First-principles data

Compound  Symmetry  System  Method  Remark  Result  measured
Bi2BaB2O7  #155  -  GGA-PBEsol  -  E_f -2.06 eV/atom  -
Sr3AsSb  #59  -  LDA  -  calculated E_g (direct) 0.827 eV  -
Ti3S  #63  -  OFR2  -  average volume per atom 14.8 Å3/atom  -
Sn4PbO9  #5  -  MACE-MPA-0 (machine-learned potential)  without LO-TO splitting  highest phonon wavenumber at q = 0 (without LO–TO splitting) 739 cm⁻¹  -
SnCuY3S7  #173  -  r²SCAN  -  a 9.737 Å; lattice parameter c 6.259 Å; D_calc 4.352 g/cm^3; average distance from each atom to its closest neighbor 2.415 Å; d_min(Cu–first shell) 2.212 Å; longest Cu–X distance (X = first-shell neighbor) 2.212 Å  a = 9.677 Å (hexagonal), density = 4.468 g/cm³ (hexagonal, X-ray density)
HfSH2  #31  on the lattice of HfSeH2  HSE  -  calculated E_g (direct) 0.835 eV  -
MoPAs  Cmc21  -1.5% biaxial strain in the (001) plane  r²SCAN  -  average volume per atom 15.5 Å3/atom  -
SnMg4Ca4Ge3  #107  -  r²SCAN  -  E_f -0.62 eV/atom  -